First-principles data

Task: estimate the DFT-PBEsol result for the (10-10) Ti2Cu3Al surface (space group #194) (8.5 Å thick film).
Answer: surface formation energy 2.0 J/m2

Task: estimate the PET-OMAD-S (machine-learned potential) result for the (1 0 0) Pt4CuAl3 surface (space group #69) (5.9 Å thick film).
Answer: surface formation energy 1.8 J/m2

Q: What does DFT-PBEsol give for the (0 0 1) Au8ZnAl2 surface (space group #2) (19.8 Å thick film)?
A: The surface formation energy is 1.1 J/m2.

Q: What does DFT (LDA) give for the (0 0 1) rock-salt sodium hydride surface (9.6 Å thick film)?
A: The surface formation energy is 0.3 J/m2.